We ran DFT-r2SCAN on monoclinic Sc<sub>6</sub>SbAs<sub>2</sub>S<sub>3</sub> in C2/m and found that its E<sub>form</sub> is -1.75 eV atom⁻¹.

We ran r²SCAN+rVV10 on C16H18Cu3N2O18P4 in P-1 and found that its E<sub>form</sub> is -0.80 eV atom⁻¹.

We ran DFT-r2SCAN on K3GdSb2O6 in P-3m1 and found that its E<sub>form</sub> is -2.15 eV atom⁻¹.

We ran DFT-r2SCAN on monoclinic lithium tin arsenide (Li<sub>5</sub>SnAs<sub>3</sub>) in C2/c and found that its E<sub>form</sub> is -0.64 eV atom⁻¹.

When NaLiWCl6 in P-31c is calculated with r²SCAN+U, the E<sub>form</sub> is -1.50 eV atom⁻¹.

When orthorhombic ordered Sr<sub>0.5</sub>Ca<sub>0.5</sub>Zn<sub>2</sub> in Imm2 is calculated with DFT-r2SCAN, the E<sub>form</sub> is -0.27 eV atom⁻¹.

When Pd2RhSi in Fmmm is calculated with DFT-r2SCAN, the E<sub>form</sub> is -0.49 eV atom⁻¹.

When orthorhombic Ba<sub>3</sub>GeCl<sub>2</sub> in Immm is calculated with r²SCAN+rVV10, the E<sub>form</sub> is -1.82 eV atom⁻¹.

We ran r²SCAN+rVV10 on orthorhombic Cs-Li-Ga-Bi compound Cs<sub>2</sub>LiGaBi<sub>2</sub> in Ibam and found that its E<sub>form</sub> is -0.53 eV atom⁻¹.

We ran DFT-r2SCAN on SrPdPt2Ge2 in P-3m1 and found that its E<sub>form</sub> is -0.77 eV atom⁻¹.

When Au5Al in Cmmm is calculated with DFT-r2SCAN, the E<sub>form</sub> is -0.13 eV atom⁻¹.

When NiPd2Pt in P4mm is calculated with DFT-r2SCAN, the E<sub>form</sub> is -0.07 eV atom⁻¹.